crystal; system; method; remark; result
an isolated pair of neutral H and La atoms; lowest electronic state found, head-on collision, by centre-of-mass energy; scalar-relativistic r2SCAN; not checked against measurements; "distance of closest approach (at 300 eV) 0.3727 Å; distance of closest approach (at 1000 eV) 0.2165 Å; distance of closest approach (at 3000 eV) 0.116 Å"
two-atom system of uncharged Ne and Pb in free space; lowest state identified, atoms colliding head-on, vs. initial relative kinetic energy; scalar-relativistic PBE0; "not checked against measurements; lacks spin-orbit coupling, which matters here"; "distance of closest approach (at 1 eV) 2.108 Å; distance of closest approach (at 3 eV) 1.839 Å; distance of closest approach (at 10 eV) 1.546 Å; distance of closest approach (at 30 eV) 1.289 Å; distance of closest approach (at 100 eV) 1.019 Å"